Calculated properties

Ba2AuAs [#225] | r2SCAN+rVV10 | vibrational free energy at 50 K: 12 meV/atom | vibrational free energy at 100 K: 2 meV/atom | vibrational free energy at 200 K: -35 meV/atom | vibrational free energy at 298 K: -83 meV/atom | vibrational free energy at 600 K: -276 meV/atom | vibrational free energy at 1000 K: -593 meV/atom
BaCu2Se2 [#139], n-type carriers | HSE06 + SOC | thermopower S with 1e+18 carriers/cm³ at 900 K: -582 μV K⁻¹ | thermopower S with 1e+19 carriers/cm³ at 900 K: -388 μV K⁻¹ | thermopower S with 1e+20 carriers/cm³ at 900 K: -196 μV K⁻¹ | thermopower S with 1e+21 carriers/cm³ at 900 K: -69 μV K⁻¹
CaNiGe [#129] | DFT (r2SCAN) | vibrational free energy at 50 K: 29 meV/atom | vibrational free energy at 100 K: 25 meV/atom | vibrational free energy at 200 K: 6 meV/atom | vibrational free energy at 298 K: -25 meV/atom | vibrational free energy at 600 K: -162 meV/atom | vibrational free energy at 1000 K: -403 meV/atom
chalcopyrite In0.5Al0.5As, positive charge carriers (holes) | HSE06 + SOC | thermopower S with 1e+18 carriers/cm³ at 300 K: 467 μV K⁻¹ | thermopower S with 1e+19 carriers/cm³ at 300 K: 274 μV K⁻¹ | thermopower S with 1e+20 carriers/cm³ at 300 K: 116 μV K⁻¹ | thermopower S with 1e+21 carriers/cm³ at 300 K: 45 μV K⁻¹
Sr6TiO8 [#225] | DFT (r2SCAN) | average frequency weighted by the Sr partial VDOS: 146 cm⁻¹ | average frequency weighted by the Ti partial VDOS: 276 cm⁻¹ | average frequency weighted by the O partial VDOS: 348 cm⁻¹
Al5Sb3Te3 [#25] | r2SCAN and r2SCAN+rVV10 (remark: signs depend on the cell's orientation) | electrooptic constant r13: -2.48 pm/V | electrooptic constant r51: -2.44 pm/V | electrooptic constant r42: 1.97 pm/V | electrooptic constant r23: 1.90 pm/V | electrooptic constant r33: -0.93 pm/V
Li2SrNiH6 [#12] | DFT (r2SCAN) | mean ε∞: 4.70 | orientationally averaged static dielectric constant ε(0): 13.6 | mean energy ⟨ħω⟩ of the polar phonon modes: 48 meV | average phonon energy ⟨ħω⟩: 87 meV
ZnTiN2 [P3m1] | DFT (r2SCAN) | centre wavenumber of the strongest Raman band: 64 cm⁻¹ | percentage of the total Raman spectral area in the strongest line: 62 | scattering efficiency of the strongest Raman line: 6900 ×10⁻⁹ per cm per sr | total Raman efficiency S_tot: 11000 ×10⁻⁹ per cm per sr | mean ε∞: 10.74